Task: estimate the PBEsol result for LuNbS4 (lutetium niobium sulfide) (space group C2/c).
Answer: Voigt–Reuss–Hill shear modulus 36.27 GPa, E$_{VRH}$ 95.08 GPa, frequency of the highest optical mode at Γ in the computed cell 430.5 cm⁻¹, isotropic Poisson ratio (VRH) 0.311, aggregate compressional wave velocity V$_P$ 4.929 km/s and isotropic aggregate V$_S$ 2.583 km/s

Task: estimate the AM05 result for Na$_3$KTe$_2$ (space group P$\bar{4}$m2).
Answer: second-order elastic constant C$_{33}$ 32.98 GPa, second-order elastic constant C$_{44}$ 8.03 GPa, isotropic Poisson ratio (VRH) 0.294, aggregate compressional wave velocity V$_P$ 3.345 km/s, isotropic aggregate V$_S$ 1.808 km/s and Debye temperature from elastic constants 182.2 K

Task: estimate the r2SCAN result for Cd$_3$PFI$_2$ (space group Pm).
Answer: ΔE$_f$ -0.88 eV per atom

Task: estimate the r2SCAN result for zirconium germanate (space group Cmmm) (-2.25% biaxial strain in the (010) plane).
Answer: E$_{strain}$ 26.54 meV per atom and mean in-plane stress σ$_∥$ (positive = tensile) -17.31 GPa